Computed values

Crystal & System & Functional & Density of electronic states g(E) within roughly 0.2 eV on either side of the Fermi level [states/eV per atom] \\
\hline
cubic Laves phase NbCr$_2$ & +0.5% biaxial strain in the (001) plane & LDA & 1.205 \\